## pristine Pt(111) compared to a-SiO2 with a surface OH density of 4.1 per nm², initial uptake of HfCl4 after the inhibitor acetylacetone (enol) (100 Pa; a layer with a one-molecule gap in each cell wherever it stays), precursor at 10 Pa
transition-state theory on r2SCAN+rVV10 (no better than guessing on published processes) results
remark: this method missed its lab check on sticking probabilities; first steps on ideal surfaces, not a film's selectivity; one patch of a glass that a learned potential made; the limits are for a further step that takes 1 s or no time; the slab has a lower form; this approach missed its lab check on selectivity; uptake on Pt(111) may be too high
lower limit of log10 of the uptake rate on Pt(111) over that on SiO2 (350 °C): -2.1
upper limit of log10 of the uptake rate on Pt(111) over that on SiO2 (350 °C): 0.0